DFT results

r2SCAN, with a core hole gives Lu2MoFe3 [R-3m] (element: Mo) an average Mo 3d5/2 binding energy (core-hole method) of 226.86 eV and a range of Mo 3d5/2 core-level binding energies across sites of 0.00 eV.